DFT results

6H-perovskite Ba₃CoSb₂O₉ by r²SCAN+U => root-mean-square displacement of barium along the c axis at 298 K 0.094 Å, rms thermal displacement of Ba atoms normal to the c axis at 298 K 0.084 Å, root-mean-square displacement of cobalt along the c axis at 298 K 0.072 Å, rms thermal displacement of Co atoms normal to the c axis at 298 K 0.071 Å, root-mean-square displacement of antimony along the c axis at 298 K 0.059 Å, rms thermal displacement of Sb atoms normal to the c axis at 298 K 0.064 Å
Na₆PbO₅ in I4mm by r²SCAN => root-mean-square displacement of sodium along the c axis at 298 K 0.114 Å, rms thermal displacement of Na atoms normal to the c axis at 298 K 0.109 Å, root-mean-square displacement of lead along the c axis at 298 K 0.077 Å, rms thermal displacement of Pb atoms normal to the c axis at 298 K 0.069 Å, root-mean-square displacement of oxygen along the c axis at 298 K 0.104 Å, rms thermal displacement of O atoms normal to the c axis at 298 K 0.099 Å
defect chalcopyrite ZnGa₂S₄ by r²SCAN => root-mean-square displacement of zinc along the c axis at 298 K 0.108 Å, rms thermal displacement of Zn atoms normal to the c axis at 298 K 0.101 Å, root-mean-square displacement of gallium along the c axis at 298 K 0.089 Å, rms thermal displacement of Ga atoms normal to the c axis at 298 K 0.093 Å, root-mean-square displacement of sulfur along the c axis at 298 K 0.093 Å, rms thermal displacement of S atoms normal to the c axis at 298 K 0.093 Å
Nd₂WO₆ in P2₁2₁2₁ by r²SCAN => √⟨u_a²⟩ of O at 298 K 0.091 Å, u_rms(O) along b at 298 K 0.091 Å, root-mean-square displacement of oxygen along the c axis at 298 K 0.086 Å
Ag2GaS3 in Cc by r²SCAN => √⟨u_a²⟩ of S at 298 K 0.132 Å, u_rms(S) along b at 298 K 0.125 Å, root-mean-square displacement of sulfur along the c axis at 298 K 0.129 Å
ilmenite-type CoMnO₃ by r²SCAN+U => root-mean-square displacement of cobalt along the c axis at 298 K 0.072 Å, rms thermal displacement of Co atoms normal to the c axis at 298 K 0.063 Å, root-mean-square displacement of manganese along the c axis at 298 K 0.058 Å, rms thermal displacement of Mn atoms normal to the c axis at 298 K 0.052 Å, root-mean-square displacement of oxygen along the c axis at 298 K 0.071 Å, rms thermal displacement of O atoms normal to the c axis at 298 K 0.066 Å
Nb3Au2 in I4/mmm by r²SCAN => root-mean-square displacement of niobium along the c axis at 298 K 0.064 Å, rms thermal displacement of Nb atoms normal to the c axis at 298 K 0.064 Å, root-mean-square displacement of gold along the c axis at 298 K 0.071 Å, rms thermal displacement of Au atoms normal to the c axis at 298 K 0.078 Å
stannite-type Cu₂HgGeS₄ by r²SCAN => root-mean-square displacement of sulfur along the c axis at 298 K 0.100 Å, rms thermal displacement of S atoms normal to the c axis at 298 K 0.099 Å
Sc₄OsCl₄ in C2/c by r²SCAN => √⟨u_a²⟩ of Sc at 298 K 0.087 Å, u_rms(Sc) along b at 298 K 0.086 Å, root-mean-square displacement of scandium along the c axis at 298 K 0.083 Å, √⟨u_a²⟩ of Os at 298 K 0.072 Å, u_rms(Os) along b at 298 K 0.071 Å, root-mean-square displacement of osmium along the c axis at 298 K 0.062 Å
La₂Mn₂O₃Se₂ in I4/mmm by r²SCAN => root-mean-square displacement of selenium along the c axis at 298 K 0.089 Å, rms thermal displacement of Se atoms normal to the c axis at 298 K 0.098 Å
Zr2Pt2InSb in I-42d by r²SCAN => root-mean-square displacement of zirconium along the c axis at 298 K 0.063 Å, rms thermal displacement of Zr atoms normal to the c axis at 298 K 0.064 Å, root-mean-square displacement of platinum along the c axis at 298 K 0.066 Å, rms thermal displacement of Pt atoms normal to the c axis at 298 K 0.066 Å, root-mean-square displacement of indium along the c axis at 298 K 0.069 Å, rms thermal displacement of In atoms normal to the c axis at 298 K 0.070 Å
Mg(VO)₂(PO₄)₂ in C2/m by r²SCAN+U => √⟨u_a²⟩ of Mg at 298 K 0.074 Å, u_rms(Mg) along b at 298 K 0.098 Å, root-mean-square displacement of magnesium along the c axis at 298 K 0.088 Å, √⟨u_a²⟩ of V at 298 K 0.078 Å, u_rms(V) along b at 298 K 0.067 Å, root-mean-square displacement of vanadium along the c axis at 298 K 0.060 Å
sinoite (Si₂ON₂) by r²SCAN => √⟨u_a²⟩ of N at 298 K 0.078 Å, u_rms(N) along b at 298 K 0.059 Å, root-mean-square displacement of nitrogen along the c axis at 298 K 0.056 Å
V2Se9 in C2/c by r²SCAN+rVV10 => √⟨u_a²⟩ of V at 298 K 0.107 Å, u_rms(V) along b at 298 K 0.117 Å, root-mean-square displacement of vanadium along the c axis at 298 K 0.118 Å, √⟨u_a²⟩ of Se at 298 K 0.132 Å, u_rms(Se) along b at 298 K 0.143 Å, root-mean-square displacement of selenium along the c axis at 298 K 0.141 Å
La₃SbO₄Cl₄ in Pmm2 by r²SCAN => √⟨u_a²⟩ of La at 298 K 0.071 Å, u_rms(La) along b at 298 K 0.074 Å, root-mean-square displacement of lanthanum along the c axis at 298 K 0.092 Å, √⟨u_a²⟩ of Sb at 298 K 0.112 Å, u_rms(Sb) along b at 298 K 0.072 Å, root-mean-square displacement of antimony along the c axis at 298 K 0.085 Å
SrHfGeO₅ in C2/c by r²SCAN => √⟨u_a²⟩ of Sr at 298 K 0.113 Å, u_rms(Sr) along b at 298 K 0.070 Å, root-mean-square displacement of strontium along the c axis at 298 K 0.165 Å, √⟨u_a²⟩ of Hf at 298 K 0.067 Å, u_rms(Hf) along b at 298 K 0.067 Å, root-mean-square displacement of hafnium along the c axis at 298 K 0.062 Å
NbMnGe in P6̄2m by r²SCAN => root-mean-square displacement of niobium along the c axis at 298 K 0.063 Å, rms thermal displacement of Nb atoms normal to the c axis at 298 K 0.064 Å, root-mean-square displacement of manganese along the c axis at 298 K 0.081 Å, rms thermal displacement of Mn atoms normal to the c axis at 298 K 0.067 Å, root-mean-square displacement of germanium along the c axis at 298 K 0.064 Å, rms thermal displacement of Ge atoms normal to the c axis at 298 K 0.068 Å
Li₂WO₄-I by r²SCAN => root-mean-square displacement of lithium along the c axis at 298 K 0.116 Å, rms thermal displacement of Li atoms normal to the c axis at 298 K 0.127 Å, root-mean-square displacement of tungsten along the c axis at 298 K 0.087 Å, rms thermal displacement of W atoms normal to the c axis at 298 K 0.099 Å, root-mean-square displacement of oxygen along the c axis at 298 K 0.111 Å, rms thermal displacement of O atoms normal to the c axis at 298 K 0.125 Å
FeVO4·H2O in P-1 by r²SCAN+U => √⟨u_a²⟩ of O at 298 K 0.103 Å, u_rms(O) along b at 298 K 0.099 Å, root-mean-square displacement of oxygen along the c axis at 298 K 0.116 Å, √⟨u_a²⟩ of H at 298 K 0.150 Å, u_rms(H) along b at 298 K 0.153 Å, root-mean-square displacement of hydrogen along the c axis at 298 K 0.250 Å
AlVO₄ in Cmcm by r²SCAN => √⟨u_a²⟩ of Al at 298 K 0.066 Å, u_rms(Al) along b at 298 K 0.067 Å, root-mean-square displacement of aluminum along the c axis at 298 K 0.061 Å, √⟨u_a²⟩ of V at 298 K 0.054 Å, u_rms(V) along b at 298 K 0.057 Å, root-mean-square displacement of vanadium along the c axis at 298 K 0.063 Å
AlB2-type CrB₂ by r²SCAN => root-mean-square displacement of chromium along the c axis at 298 K 0.054 Å, rms thermal displacement of Cr atoms normal to the c axis at 298 K 0.056 Å, root-mean-square displacement of boron along the c axis at 298 K 0.068 Å, rms thermal displacement of B atoms normal to the c axis at 298 K 0.055 Å
YCuMnTe₃ in Cmcm by r²SCAN+rVV10 => √⟨u_a²⟩ of Y at 298 K 0.104 Å, u_rms(Y) along b at 298 K 0.133 Å, root-mean-square displacement of yttrium along the c axis at 298 K 0.106 Å, √⟨u_a²⟩ of Cu at 298 K 0.126 Å, u_rms(Cu) along b at 298 K 0.133 Å, root-mean-square displacement of copper along the c axis at 298 K 0.159 Å
Sr₂VN₃ in C2/c by r²SCAN => √⟨u_a²⟩ of Sr at 298 K 0.103 Å, u_rms(Sr) along b at 298 K 0.083 Å, root-mean-square displacement of strontium along the c axis at 298 K 0.078 Å, √⟨u_a²⟩ of V at 298 K 0.066 Å, u_rms(V) along b at 298 K 0.069 Å, root-mean-square displacement of vanadium along the c axis at 298 K 0.061 Å
Rb₈I₄Br₃Cl in R3̄m by r²SCAN+rVV10 => root-mean-square displacement of chlorine along the c axis at 298 K 0.186 Å, rms thermal displacement of Cl atoms normal to the c axis at 298 K 0.185 Å